Simulation summary

Mo(CH2CHCHCH2)3 adsorbed on O-precovered Mo(110) with 9.1 O atoms per nm², 1.75 nm² cell by RPBE//rev-vdW-DF2 (remark: the same calculation in rev-vdW-DF2 missed its lab check on clean surfaces; an adsorbed state may be short-lived) => shift in adsorption energy vs. the clean surface (positive if weaker) 4.47 eV
atomic H adsorbed on Ru(10-15) precovered with 1.2 dmbd per nm², 1.69 nm² cell, dmbd: 2,3-dimethylbutadiene by RPBE//rev-vdW-DF2 (remark: the same calculation in rev-vdW-DF2 missed its lab check on clean surfaces; the clean surface's cell may differ in width) => shift in adsorption energy vs. the clean surface (positive if weaker) -0.04 eV